| Formula | Space group | Functional | Formation enthalpy [eV per atom] |
|---|---|---|---|
| OsTeSe | P2$_{1}$3, No. 198 | r2SCAN+rVV10 | -0.20 |